Simulation summary

According to r2SCAN molecular dynamics, the recoil ejection of N from the surface of copper (111) (clean starting surface, added nitrogen coverage 9.1 nm⁻²) (individual trajectory of nitrogen recoiling perpendicularly outward from the very top of the slab, initial kinetic energy 5.748 eV, 3 N–Cu bonds to the surface, 0 K, 0.66 nm² cell) has a perpendicular kinetic energy E⊥ of N at 6.23 fs of 4.53 eV, a perpendicular kinetic energy E⊥ of N at 13.92 fs of 2.51 eV, a perpendicular kinetic energy E⊥ of N at 24.81 fs of 1.10 eV, a perpendicular kinetic energy E⊥ of N at 37.88 fs of 0.52 eV, a perpendicular kinetic energy E⊥ of N at 60.34 fs of 0.27 eV and a perpendicular kinetic energy E⊥ of N at 88.41 fs of 0.21 eV.